crystal; system; functional; remark; result
an O vacancy near the interface of amorphous ZrO2 on amorphous Al2O3; 3.1 Å into the amorphous Al2O3 from interface 2, at a site bonded to 3 Al; DFT (r2SCAN); "one site in one model; a metastable level in HSE06; the same calculation in HSE06 missed its lab check"; transition level above valence band of amorphous ZrO2 (+1/0) 3.11 eV
oxygen vacancy (V_O) close to the interface between amorphous ZrO2 and amorphous SiO2; site in the amorphous SiO2 film, 3.1 Å off interface 1, CN = 2 (Si); TASK; "one site in one model; a metastable level in HSE06; the same calculation in HSE06 missed its lab check"; "transition level above valence band of amorphous ZrO2 (+2/+1) 2.53 eV; transition level above valence band of amorphous ZrO2 (+1/0) 2.48 eV"